## one F atom replacing one O atom in a-InGaZnO4 at a reduced density of 4.75 g/cm³, O site with d(O–Ga) = 1.82 Å and d(O–In) = 2.15, 2.16 Å in the defect-free cell
hybrid DFT (HSE06) results
remark: a learned potential made the glass; not checked against measurements; one site in one model; includes a lasting rearrangement of the glass
transition level (+1/-1) below Ec: -0.01 eV

## interstitial O in amorphous Ga-Zn oxide (Ga:Zn = 2:1), at a site where it rests at charge 0 as a peroxide ion, with O bonded to Ga at 1.89 Å, Zn at 2.10 Å, and O bonded to Ga at 1.95 Å, Zn at 2.16 Å, Zn at 2.22 Å
HSE06 (relaxed in HSE06) results
remark: a learned potential made the glass; not checked against measurements, and a related check on crystals missed; the RPA puts such levels lower in energy; one site in one model; includes a lasting rearrangement of the glass
transition level (0/-2) below Ec: 1.72 eV